With GGA-PBEsol, we obtain for Pb3Mg2S3Se2 (space group R3m, #160) a ΔHf of -0.8 eV atom⁻¹. Calculations on Y2Pd6Si (space group R-3m) with PET-MAD-S 1.6 (machine-learned potential) yield a ΔHf of -0.9 eV atom⁻¹. With PET-OMat-S (machine-learned potential), we obtain for PtNi3Cu2Al4 (space group P3m1) a ΔHf of -0.4 eV atom⁻¹. Calculations on Sn2Mg5SrO (space group Cm, #8) with SevenNet-l3i5 (machine-learned potential) yield a ΔHf of -0.7 eV atom⁻¹. Calculations on NiAs-type ScTe (space group P63/mmc) with MACE-MPA-0 (machine-learned potential) yield a ΔHf of -1.2 eV atom⁻¹. Calculations on a 2D slab of Nb3Se2 (space group I4/mmm, #139) (1 ML) with r2SCAN+D3(BJ) yield a ΔHf of -0.6 eV atom⁻¹. With SevenNet-0 (machine-learned potential), we obtain for Pt4Ru4Mo4W3Ta (space group Immm, #71) a ΔHf of -0.3 eV atom⁻¹. Calculations on a 2D slab of WNbTe4 (space group Cm, #8) (1 ML) with PET-MAD-S 1.6 (machine-learned potential) (remark: doubtful: it includes the strain energy of another functional's geometry) yield a ΔHf of -0.3 eV atom⁻¹. With r²SCAN, we obtain for NbTa7N8 (space group P-6m2, #187) a ΔHf of -1.3 eV atom⁻¹. Calculations on ZrScPSe (space group R3m, #160) with r²SCAN yield a ΔHf of -1.7 eV atom⁻¹. Calculations on Zn2HgSe2Te (space group P3m1, #156) with HSE yield a ΔHf of -0.6 eV atom⁻¹. With PET-OMat-S (machine-learned potential), we obtain for CuAlSeS (space group Cc) a ΔHf of -0.7 eV atom⁻¹. With GGA-PBEsol, we obtain for FeCdCs4F8 (space group Cmmm, #65) a ΔHf of -2.5 eV atom⁻¹. Calculations on Sc3GeTe2 (space group C2/c, #15) with r2SCAN+SOC (remark: doubtful: it includes the strain energy of another functional's geometry) yield a ΔHf of -1.3 eV atom⁻¹. Calculations on Ru2ZrGe2 (space group I4/mmm, #139) with AM05 (remark: doubtful: it includes the strain energy of another functional's geometry) yield a ΔHf of -0.5 eV atom⁻¹. Calculations on Pt2Ni3GeSi3 (space group Amm2) with r²SCAN yield a ΔHf of -0.4 eV atom⁻¹. Calculations on FeZrScGe2 (space group C2/m, #12) with r²SCAN yield a ΔHf of -0.6 eV atom⁻¹. With GGA-PBEsol, we obtain for Ga3Co4V (space group I4/mmm, #139) a ΔHf of -0.3 eV atom⁻¹. With r2SCAN+D3(BJ), we obtain for a 2D slab of Sb2SSe2 (space group R-3m, #166) (1 ML) a ΔHf of -0.2 eV atom⁻¹. Calculations on SnBiO2Br (space group Fmm2, #42) with MACE-MPA-0 (machine-learned potential) yield a ΔHf of -1.4 eV atom⁻¹. With revTPSS, we obtain for pyrochlore Ti2Lu2O7 (space group Fd-3m, #227) a ΔHf of -3.3 eV atom⁻¹. Calculations on V2SiN2S2 (space group P-6m2, #187) with GGA-PBEsol yield a ΔHf of -1.0 eV atom⁻¹. With HSE, we obtain for VRbCl6 (space group C2/m, #12) (remark: doubtful: it includes the strain energy of another functional's geometry) a ΔHf of -1.3 eV atom⁻¹. Calculations on MgCa2S3 (space group P-3m1, #164) with PBEsol+D3(BJ) (remark: doubtful: it includes the strain energy of another functional's geometry) yield a ΔHf of -2.1 eV atom⁻¹. With optB88-vdW, we obtain for BaGeAs (space group P-6m2) (remark: doubtful: it includes the strain energy of another functional's geometry) a ΔHf of -0.7 eV atom⁻¹. Calculations on RhNi4 (space group I4/m) with optB88-vdW (remark: doubtful: it includes the strain energy of another functional's geometry) yield a ΔHf of 0.0 eV atom⁻¹. Calculations on Zr3TiRh4 (space group P4/mmm) with optB88-vdW (remark: doubtful: it includes the strain energy of another functional's geometry) yield a ΔHf of -0.8 eV atom⁻¹. Calculations on Sn4CuCo (space group P4/mmm, #123) with OFR2 (remark: doubtful: it includes the strain energy of another functional's geometry) yield a ΔHf of 0.0 eV atom⁻¹. Calculations on SrP2 (space group P21/c, #14) with r²SCAN yield a ΔHf of -1.0 eV atom⁻¹. With WC, we obtain for Al8Fe5 (space group I-43m, #217) (remark: doubtful: it includes the strain energy of another functional's geometry) a ΔHf of -0.3 eV atom⁻¹. Calculations on In3CuAg3 (space group P63/mmc, #194) with PET-OMAD-S (machine-learned potential) yield a ΔHf of 0.0 eV atom⁻¹. With WC, we obtain for Pd4CaSr3P4 (space group Pmm2, #25) (remark: doubtful: it includes the strain energy of another functional's geometry) a ΔHf of -1.1 eV atom⁻¹.